First-principles data

elementary step MoBr₄* + * → MoBr₃* + Br* on Mo₅Si₃(110) with Si termination / r2SCAN+rVV10//rev-vdW-DF2 (remark: the same calculation in rev-vdW-DF2 missed its lab check; it probably has a faster way to split; no saddle was found on the path) / E_max(proposed path) − E(adsorbed reactant): 0.28 eV / apparent barrier along the proposed path, referenced to the gas-phase reactant: -2.76 eV
I adsorbed on clean Ge(100)-p(2×2) with tilted dimers, 3.1 atoms/nm², removal of one surface atom as GeI(g), periodic surface cell, 1.28 nm² in area / rev-vdW-DF2//r2SCAN+rVV10 (remark: not checked against measurements; an upper bound) / energy required for removal at the least strongly held site found, any ligands being taken from the surface: 3.65 eV
initially clean Si(100)-p(2×2) (asymmetric dimers) with 6.8 HF/nm² added, recoil ejection of H from the surface, hydrogen at a depth of 1.88 Å from the slab's highest atom, attached through 1 H–Si bond, recoiling perpendicularly outward, 0 K, 1.18 nm² cell / r²SCAN / pre-recoil H–Si bond distance between the kicked species and the surface: 1.48 Å / QTAIM charge of the kicked H atom prior to the kick: -0.58 e
NbOClBr monolayer, NbOI₂ structure type, alternately Cl- and Br-bridged, dimerized across Cl, antipolar arrangement with alternate cell rows inverted, constrained to the polar-phase lattice / r²SCAN (remark: not checked against measurements) / E − E_polar: 0.8 meV per 8-atom cell
SiN:H (Si-rich, amorphous, H content 13 at.%, model Si₅₂N₅₆H₁₆), reaction Si-Si + HCl → Si-Cl + H-Si of one molecule with one Si-Si bond, at one 2.43 Å bond picked for a low transition state, with the attacked Si bonded to 1 H, 2 N and 1 Si, and the leaving Si to 3 N and 1 Si at angles of 91°, 98° and 145° to the bond / r2SCAN+rVV10 (remark: the glass is a bond-switching model) / ΔE_ZPE (free gas + empty glass → pre-reactive complex): 0.06 eV / transition-state ΔZPE with respect to the free molecule and the bare glass: -0.02 eV / zero-point contribution to the energy of reaction (referenced to the isolated molecule and pristine glass): 0.12 eV
alpha-aluminum oxide, yttrium–zinc defect pair (Y(Al)–Zn(Al)), charge +1, spin 1, about C1 symmetry, nucleus: O with 4 Al at 1.86 to 2.00 Å, 4.7 Å from the atom with the most spin / HSE06 / net p-electron spin within the atom's projector augmented-wave sphere: 0.060 electrons
o-hafnia (space group #29), carbon–fluorine defect pair (C(O)–F(O)), charge +2, spin 1/2, on the O site with 3 Hf at a mean 2.10 Å and the O site with 3 Hf at a mean 2.10 Å, about C1 symmetry, nucleus: Hf with 6 O at 2.09 to 2.30 Å and 1 C at 2.23 Å, 2.23 Å from the atom with the most spin / r2SCAN on HSE06 geometries (remark: the electron may be partly the host's own; the isotropic part lacks core polarization) / ¹⁷⁷Hf isotropic hyperfine parameter a_iso: 26.5 MHz / ¹⁷⁷Hf dipolar HFC A_dip (A∥ = A_iso + 2A_dip): 7.28 MHz
amorphous gallium zinc oxide with an atomic Ga:Zn ratio of 2:1, O atom (bonded to 2 Ga and 1 Zn; 3.57 Å from the defect) at interstitial H (charge +1; as a hydroxyl; nearest metals Zn at 2.4 Å, Zn at 2.5 Å, Ga at 2.6 Å, Zn at 2.7 Å and Ga at 3.0 Å) / LAK on r2SCAN geometries (remark: such values missed their lab check; a learned potential made the glass; includes a lasting rearrangement of the glass; the sign means little, as η is near 1) / ¹⁷O C_Q: -4.91 MHz
SiH₃N(CH₃)₂* → SiH₂N(CH₃)₂* + H* step on Si-terminated TaSi₂(10-12) at a CH₃O precoverage of 7.9 nm⁻², slab area 1.53 × 10⁻¹⁴ cm² per cell / harmonic transition-state theory on r2SCAN+rVV10//rev-vdW-DF2 (remark: the same calculation in rev-vdW-DF2 missed its lab check on clean surfaces' barriers; the surface itself rearranges; the layer rearranges into a lower form than its reference; an adsorbed state may be short-lived; it may split as it lands; the layer has a lower arrangement that the search missed; counts from the reactant's rearranged layer; the top may be too high, as its layer is in a higher form than the reactant's; the search may have missed a lower arrangement of the layer; may include a further rebuilding of the surface; may be too fast, as any rise to the separated fragments isn't counted) / log10 of the forward rate constant in s⁻¹ at 200 °C: 1.9 / log10 of the forward rate constant in s⁻¹ at 300 °C: 3.2 / log10 of the forward rate constant in s⁻¹ at 400 °C: 4.1
amorphous gallium zinc oxide with an atomic Ga:Zn ratio of 1:1, Ga atom (bonded to 4 O; 3.41 Å from the defect) at an O vacancy holding two H (charge 0; as two H on metals; the missing O was bonded to 2 Ga and 1 Zn; nearest metals Ga at 1.8 Å, Ga at 1.9 Å, Zn at 2.4 Å, Zn at 2.6 Å and Ga at 3.4 Å) / r²SCAN (remark: such values missed their lab check; a learned potential made the glass; includes a lasting rearrangement of the glass) / C_Q(⁷¹Ga): 23.4 MHz / quadrupolar asymmetry parameter ηQ: 0.53
wurtzite ZnO (space group P63mc), Sb on Zn's site, net spin 0 μB at charge +3 and 1 μB at charge +2, in a metastable form at charge +3 / HSE06 (remark: one charge is never the lowest (negative U); such values missed their lab check) / structural relaxation energy of the q = +3 state from the atomic positions of the q = +2 state: 0.96 eV / Huang–Rhys S of the final charge state +3 after a vertical transition at the geometry of charge state +2: 18 / effective phonon frequency ħΩ for charge state +3 in the +3/+2 configuration coordinate diagram: 51 meV / effective phonon frequency ħΩ for charge state +2 in the +3/+2 configuration coordinate diagram: 44 meV
m-zirconium dioxide, niobium–silicon defect pair (Nb(Zr)–Si(Zr)), lowest formation energy configuration for each q / HSE06 (remark: its two charges lie on unlike sites or axes; not checked against measurements) / (0/−) CTL above the VBM: 4.48 eV / pressure coefficient of ε(0/-1) − EV: 17 meV/GPa / pressure derivative of the (0/-1) level depth below the conduction-band minimum: -21 meV/GPa
reaction IrCp(CO)2* → Ir(CO)2* + (Cp)* on Ir(111) precovered with 7.4 O per nm², slab area 1.61 × 10⁻¹⁴ cm² per cell / optB88-vdW//rev-vdW-DF2 (remark: the same calculation in rev-vdW-DF2 missed its lab check on clean surfaces' barriers; the barrier may be far too high, as the path may not begin at the reactant's lowest pose; DFT didn't follow the whole path) / activation barrier relative to the adsorbed reactant: 1.25 eV / saddle-point energy with respect to the gaseous reactant: -1.05 eV
amorphous indium gallium zinc oxide with an atomic ratio of In:Ga:Zn = 1:2:1, H atom (neighbours Zn at 1.68 Å (which has 3 O), In at 1.98 Å (5 O); nearest O at 2.80 and 2.84 Å) at an O vacancy holding one H (charge -1; as H on metal; the missing O was bonded to 2 In, 1 Ga and 1 Zn; nearest metals Zn at 1.9 Å, In at 2.3 Å, In at 2.3 Å, Ga at 2.5 Å and In at 3.4 Å) / HSE06 on r2SCAN geometries (remark: such values missed their lab check, which had only other elements; a learned potential made the glass; it may ionize in a larger cell; metals trap two of the electrons, and in HSE06 such forms are almost never as stable as charge +1) / quadrupolar coupling C_Q(²H): 0.049 MHz / quadrupolar asymmetry parameter ηQ: 0.65
unmodified ruthenium (10-10), ordered monolayer of the amine C4H11N (R-NH2 → RNH2*, R = butyl), 3.49 × 10¹⁴ molecules/cm², 2 per cell / optB88-vdW on rev-vdW-DF2 geometries (remark: not checked against measurements; noisy by about 0.05 eV) / bare-surface work function Φ0: 5.04 eV
amorphous Si₄₄O₆₆ (SiOₓ, x = 1.5), reaction Si-Si + HCl → Si-Cl + H-Si of one molecule with one Si-Si bond, typical 2.37 Å Si–Si bond, attacked Si bonded to 3 O and 1 Si, leaving Si to 2 O and 2 Si at angles 99°, 109°, 117° to the bond, transition state / r2SCAN+rVV10 (remark: the glass is a bond-switching model; other bonds change too) / net Bader charge of the silicon atom under attack: 2.88 e / atoms-in-molecules (AIM) net charge of the leaving silicon: 2.00 e / Bader charge of the molecule-derived Cl: -0.54 e / QTAIM charge of the transferred H atom: -0.47 e